{"formula": "O-precovered Ru(0001) (0.25 ML, hcp sites, 2×2)", "case": "surface Ru atom (bonded to 9 Ru, and to Mo of the adsorbate; 1.1 Å below the adsorbate-free surface's top heavy atom) beside intact adsorbed Mo(C6H6)2, adsorbate coverage of 0.99 per nm²", "xc": "PBEsol ΔSCF on r2SCAN+rVV10 geometries", "remark": "its lab check passed, but had no case like this; partly dissociated, with a bond stretched by over 18%; at best metastable, as a reacted form is lower; a bond of the surface opens", "Ru 3d5/2 BE (vs. EF, one-point calibration to experiment) [eV]": 279.97, "ruthenium 3d5/2 core-electron binding energy shift (ΔCEBE) from the same level in the substrate [eV]": -0.02}